Simulation summary

Formula & Space group & Theory & Volume [Å³/atom] \\
\hline
rock-salt ScBi & Fm-3m & RPBE & 28.4 \\